First-principles data

- hexagonal InGaO₃: DFT (r2SCAN) volumetric mass density 6.71 g/cm^3, formation energy ΔEcp relative to the most competing phases -2 meV atom⁻¹, cohesive energy (E_coh) 4.72 eV/atom
- Sr2YSbO6 (space group Fm-3m): DFT (r2SCAN) volumetric mass density 5.58 g/cm^3, formation energy ΔEcp relative to the most competing phases 48 meV atom⁻¹, cohesive energy (E_coh) 5.63 eV/atom
- triclinic BiTaO₄: DFT (r2SCAN) volumetric mass density 9.22 g/cm^3, formation energy ΔEcp relative to the most competing phases 9 meV atom⁻¹, cohesive energy (E_coh) 6.02 eV/atom [lab value: BiTaO4 (phase not stated): density = 9.149 g/cm³ (from XRD lattice parameters)]
- BaPd₄Tl₂ (space group I4/mcm): DFT (r2SCAN) volumetric mass density 10.67 g/cm^3, formation energy ΔEcp relative to the most competing phases 8 meV atom⁻¹, cohesive energy (E_coh) 3.67 eV/atom, density of states at the Fermi energy 0.53 per eV per atom
- Y3CuSiSe7 (space group P63): DFT (r2SCAN) volumetric mass density 5.45 g/cm^3, formation energy ΔEcp relative to the most competing phases -3 meV atom⁻¹, cohesive energy (E_coh) 4.76 eV/atom [lab value: density = 5.565 g/cm³ (hexagonal, calculated from X-ray cell)]
- Gd₃FeO₆ (space group Cmc2₁): r2SCAN+rVV10 volumetric mass density 7.53 g/cm^3, formation energy ΔEcp relative to the most competing phases 4 meV atom⁻¹, cohesive energy (E_coh) 6.77 eV/atom
- MgMnPF (space group P4/nmm): DFT (r2SCAN) volumetric mass density 3.82 g/cm^3, formation energy ΔEcp relative to the most competing phases 154 meV atom⁻¹, cohesive energy (E_coh) 3.99 eV/atom
- G-phase Zr₆Co₁₆Ge₇: DFT (r2SCAN) volumetric mass density 8.56 g/cm^3, formation energy ΔEcp relative to the most competing phases 39 meV atom⁻¹, cohesive energy (E_coh) 5.12 eV/atom, density of states at the Fermi energy 0.40 per eV per atom
- Na₂SnS₂ (space group Pnma): r2SCAN+rVV10 volumetric mass density 3.02 g/cm^3, formation energy ΔEcp relative to the most competing phases 52 meV atom⁻¹, cohesive energy (E_coh) 3.36 eV/atom
- red ZnP₂: r2SCAN+rVV10 volumetric mass density 3.62 g/cm^3, formation energy ΔEcp relative to the most competing phases -107 meV atom⁻¹, cohesive energy (E_coh) 3.24 eV/atom [lab value: density = 3.51 g/cm³ (tetragonal)]
- LaIrCu (space group Imma): DFT (r2SCAN) volumetric mass density 11.91 g/cm^3, formation energy ΔEcp relative to the most competing phases 53 meV atom⁻¹, cohesive energy (E_coh) 5.48 eV/atom, density of states at the Fermi energy 0.43 per eV per atom
- RbScO₂ (space group P6₃/mmc): DFT (r2SCAN) volumetric mass density 4.61 g/cm^3, formation energy ΔEcp relative to the most competing phases -25 meV atom⁻¹, cohesive energy (E_coh) 5.54 eV/atom
- MgAl₂SiN₄ (space group I-42m): DFT (r2SCAN) volumetric mass density 3.22 g/cm^3, formation energy ΔEcp relative to the most competing phases 42 meV atom⁻¹, cohesive energy (E_coh) 5.55 eV/atom
- tetragonal La₄Ni₃O₁₀: DFT (r2SCAN) volumetric mass density 7.23 g/cm^3, formation energy ΔEcp relative to the most competing phases 10 meV atom⁻¹, cohesive energy (E_coh) 6.10 eV/atom, density of states at the Fermi energy 0.09 per eV per atom [lab value: La4Ni3O10 (Fmmm): density = 7.16 g/cm³ (powder, 298 K, from literature cell parameters, X-ray density)]
- Zn₄SeS₃ (space group Pmn2₁): DFT (r2SCAN) volumetric mass density 4.46 g/cm^3, formation energy ΔEcp relative to the most competing phases 7 meV atom⁻¹, cohesive energy (E_coh) 3.10 eV/atom
- ZrSn2O6 (space group P-31m): r2SCAN+rVV10 volumetric mass density 6.46 g/cm^3, formation energy ΔEcp relative to the most competing phases 101 meV atom⁻¹, cohesive energy (E_coh) 5.80 eV/atom
- Li₂SnTeO₆ (space group Pnn2): r2SCAN+rVV10 volumetric mass density 5.48 g/cm^3, formation energy ΔEcp relative to the most competing phases -12 meV atom⁻¹, cohesive energy (E_coh) 4.44 eV/atom
- HfNbC₂ (space group R-3m): DFT (r2SCAN) volumetric mass density 10.38 g/cm^3, formation energy ΔEcp relative to the most competing phases -6 meV atom⁻¹, cohesive energy (E_coh) 7.89 eV/atom, density of states at the Fermi energy 0.31 per eV per atom
- Bi₂NiO₆ (space group P312): r2SCAN+U volumetric mass density 8.17 g/cm^3, formation energy ΔEcp relative to the most competing phases 92 meV atom⁻¹
- La4In4O11 (space group P1): DFT (r2SCAN) volumetric mass density 7.06 g/cm^3, formation energy ΔEcp relative to the most competing phases 90 meV atom⁻¹, cohesive energy (E_coh) 5.66 eV/atom
- ErRhIn (space group P-62m): DFT (r2SCAN) volumetric mass density 10.35 g/cm^3, formation energy ΔEcp relative to the most competing phases 7 meV atom⁻¹, density of states at the Fermi energy 0.57 per eV per atom
- alpha-Eu₂GeS₄: DFT (r2SCAN) volumetric mass density 4.88 g/cm^3, formation energy ΔEcp relative to the most competing phases 5 meV atom⁻¹, cohesive energy (E_coh) 4.46 eV/atom [lab value: density = 4.889 g/cm³ (α, monoclinic, 298 K, calculated from X-ray cell)]
- Re₂N (space group P6₃/mmc): DFT (r2SCAN) volumetric mass density 18.74 g/cm^3, formation energy ΔEcp relative to the most competing phases 41 meV atom⁻¹, cohesive energy (E_coh) 6.68 eV/atom, density of states at the Fermi energy 0.33 per eV per atom
- Li2SrBr4 (space group Pnma): r2SCAN+rVV10 volumetric mass density 4.01 g/cm^3, formation energy ΔEcp relative to the most competing phases 27 meV atom⁻¹, cohesive energy (E_coh) 3.60 eV/atom